DFT results

compound  space group  theory  result
C26H12F6P2S4  P-1  r²SCAN+D3(BJ)  ΔH_f -0.25 eV per atom
Y2SbTe  Fd-3m  DFT (r2SCAN)  electronic DOS in a window of about ±0.4 eV centered on the Fermi energy 0.372 states/eV per atom